2H-ZnS
functional: r2SCANh
calculated lowest direct bandgap: 3.44 eV
measured: band gap 3.91 eV (2H, 2 K, gap at Gamma)

cubic Laves phase HfV2
functional: DFT-HSE06
m_spin(V): 1.73 μB

cubic BaZrO3 (Pm-3m)
functional: DFT-r2SCAN
C33: 319 GPa
C44: 91.0 GPa
C66: 91.0 GPa

tetragonal TlInSe2
functional: DFT-r2SCAN
E_form: -0.68 eV per atom